DFT results

compound, space group, theory, formation energy [eV per atom]
spinel CdY2S4, Fd-3m, DFT-r2SCAN, -1.95
Sn3Ta2Ti4C4, R3m, DFT-r2SCAN, -0.71